Computed values

optPBE-vdW gives AgPdRhHf in Pmmm a lowest ω_opt(Γ) (< 0 if imaginary) of 96.32 cm⁻¹.
rVV10 gives Sr2SBr2 in R-3m a lowest ω_opt(Γ) (< 0 if imaginary) of 57.27 cm⁻¹.